SrSn3I8 (R-3m); DFT-HSE06; calculated layer band gap 2.90 eV
FeSi2O6 (C2/c); DFT-HSE06; calculated layer band gap 2.82 eV